According to PBEsol, the point defect Pd_Al (13-fold site) in Fe₃Al₂Si₃ (#2) (1 in 8) has a computed gap between filled and empty levels of 0.000 eV.